DFT results

According to DFT (r2SCAN), H4SnNCl3 [R3] has a formation energy per atom of -0.81 eV per atom.
According to DFT (PBEsol), Ti3Pt3Ge2Si [P3m1] has a formation energy per atom of -0.93 eV per atom.
According to DFT (PBEsol), ordered BeS0.5Se0.5 [I-42d] has a formation energy per atom of -0.94 eV per atom.
At the vdW-DF-cx level, KLiSnS2 [C2/m] (remark: doubtful: it includes the strain energy of another functional's geometry) shows a formation energy per atom of -1.04 eV per atom.
According to DFT (LDA), SnGe5S2Te4 [Cm] (remark: doubtful: it includes the strain energy of another functional's geometry) has a formation energy per atom of -0.19 eV per atom.
At the DFT (PBEsol) level, BeZnTe2 [Cm] shows a formation energy per atom of -0.36 eV per atom.
At the DFT (LDA) level, Hf2W3Pt [R-3m] (remark: doubtful: it includes the strain energy of another functional's geometry) shows a formation energy per atom of -0.28 eV per atom.
At the hybrid DFT (HSE06) level, Cu2HgGeSe2Te2 [Fmm2] shows a formation energy per atom of -0.28 eV per atom.